amorphous indium gallium zinc oxide with an atomic ratio of In:Ga:Zn = 1:4:1, O atom (bonded to 1 In and 2 Ga at 1.87 to 2.13 Å), defect-free, quenched sample 5 | HSE06 on r2SCAN geometries (remark: such values missed their lab check; a learned potential made the glass) | C_Q (e²qQ/h) of ¹⁷O 6.03 MHz
the reaction Ta(NH2)Cp2* + H* → Ta(NH2)(Cp)* + CpH* on N-terminated ε-TaN(10-11) | r2SCAN+rVV10//rev-vdW-DF2 (remark: this method puts whole depositions too far uphill) | energy of reaction with all species adsorbed separately -0.49 eV
amorphous indium gallium zinc oxide with an atomic ratio of In:Ga:Zn = 4:1:1, In atom (with a share of the trapped electrons; neighbours O at 2.06, 2.18 and 2.20 Å; nearest metal In at 2.79 Å; 2.01 Å from the defect) at an O vacancy (charge 0; the missing O was bonded to 4 In; nearest metals In at 2.0 Å, In at 2.1 Å, In at 2.5 Å, In at 2.7 Å and Ga at 3.4 Å) | HSE06 on r2SCAN geometries (remark: such values missed their lab check, which had only other elements; a learned potential made the glass) | ¹¹⁵In quadrupolar coupling constant C_Q -355 MHz | EFG tensor asymmetry 0.43
hydroxylated α-cristobalite SiO2(101) (single silanols, 4.9 OH/nm²), band of the symmetric C-H stretch of CH2 bonded to two C (mixed with the C-H stretch of CH2 bonded to two C; the lower in wavenumber of 2 such; one mode per cell) at the reacting site after the step O-H* + Ir(EtCp)(cod) → O-Ir(cod)* + EtCpH (cod = 1,5-cyclooctadiene), 1.6 nm² cell | DFT-PBEsol (remark: another conformer than in r2SCAN+rVV10; the product may have lower forms) | average length of the bonds undergoing the stretching vibration 1.109 Å
sphalerite (ZnS), interstitial O | DD-RSH-CAM | d_min(O–S), q = +1 1.53 Å | d_min(O–S), q = 0 1.57 Å | d_min(O–Zn), q = -2 1.96 Å
SiClCH2CHCH2* dissociation into CH2CHCH2* and SiCl* on the Co/Si-terminated CoSi2(110) surface | r2SCAN+rVV10//rev-vdW-DF2 (remark: the same calculation in rev-vdW-DF2 missed its lab check; the surface itself rearranges) | forward activation barrier from the adsorbed reactant 1.07 eV
zinc-blende InP (F-43m), Pt migration by the interstitial mechanism, path: the lowest for long-range travel, charge 0 | DFT-r2SCAN (remark: it may have changed its form; this method missed its lab check) | migration energy at +2% biaxial strain in the (001) plane for the most favorable orientation 0.930 eV
pristine ruthenium (0001) substrate, C atom (bonded to H and 2 C, and to Ru of the surface; one of 4 alike) of intact adsorbed benzotriazole, coverage 0.99 per nm² | RPBE ΔSCF on r2SCAN+rVV10 geometries (remark: not checked against measurements) | core-level C 1s binding-energy shift (relative to C bonded to H and 2 C in gaseous benzotriazole, a mean over 4 such atoms, after adding the adsorbate-free surface's work function) -1.32 eV